First-principles data

Q: What does HSE06 (partly with r2SCAN force constants) + T-matrix and Boltzmann transport give for a Na_C center in 4H-silicon carbide (4H, Na_C(h), off-center and interstitial-plus-vacancy-like, charge +2, 1 unpaired electron, free-carrier scattering not included, direction-averaged value) (remark: the same calculation in r2SCAN missed its lab check on dopants that give free carriers; the defect's scattering is probably a little low; leaves out scattering by the defect's spin or reorientation; may not be converged in the phonon mesh; rough, as it's largely extrapolated to long waves; from a small supercell, whose images affect the defect strongly; rough, as a distortion around the defect is nearly unstable)?
A: The lattice thermal conductivity at room temperature for a defect concentration of 1 × 10²¹ cm⁻³ is 46.4 W m-1 K-1.

Task: estimate the r2SCAN + T-matrix and Boltzmann transport result for W on Ga's site in α-Ga2O3 (space group R-3c) (charge +3, no free-carrier scattering, averaged over directions) (remark: this method missed its lab check on dopants that give free carriers; the defect's scattering is probably a little low).
Answer: lattice contribution to the thermal conductivity at room temperature with 1 × 10¹⁷ defects per cm³ 16.3 W m-1 K-1, lattice component of the thermal conductivity at room temperature with 1 × 10¹⁸ defects per cm³ 16.3 W m-1 K-1, phonon thermal conductivity at room temperature and a defect density of 1 × 10¹⁹ cm⁻³ 15.6 W m-1 K-1, lattice thermal conductivity at room temperature for a defect concentration of 1 × 10²⁰ cm⁻³ 12.3 W m-1 K-1 and lattice thermal conductivity at room temperature for a defect concentration of 1 × 10²¹ cm⁻³ 6.41 W m-1 K-1

Task: estimate the HSE06 (partly with r2SCAN force constants) + T-matrix and Boltzmann transport result for a Pt_Ga center in rhombohedral indium gallium zinc oxide (space group R3m, #160) (ordered structure, neutral charge state, 2S = 1, defect density 1×10²⁰ cm⁻³, orientationally averaged) (remark: the same calculation in r2SCAN missed its lab check; leaves out scattering by the defect's spin or reorientation; the real, disordered material conducts heat much less well).
Answer: 300 K lattice thermal conductivity with phonon MFPs boundary-limited to 20 nm 4.74 W m-1 K-1, 300 K lattice thermal conductivity with phonon MFPs boundary-limited to 100 nm 7.37 W m-1 K-1 and 300 K lattice thermal conductivity with phonon MFPs boundary-limited to 1000 nm 11.4 W m-1 K-1